Calculated properties

| formula | system | theory | remark | quadrupolar coupling C_Q(²H) [MHz] | electric field gradient asymmetry parameter |
|---|---|---|---|---|---|
| low-density amorphous structure of InGaZnO₄ at 4.75 grams per cubic centimetre | H atom (neighbours Ga at 1.64 Å (which has 3 O), In at 1.98 Å (4 O); nearest O at 2.64 and 2.73 Å) at an O vacancy holding two H (charge 0; as two H on metals; the missing O was bonded to 2 In and 1 Ga; nearest metals Ga at 1.7 Å, In at 2.0 Å, In at 2.4 Å, Ga at 3.3 Å and Zn at 3.8 Å) | LAK on r2SCAN geometries | such values missed their lab check, which had only other elements; a learned potential made the glass | 0.086 | 0.03 |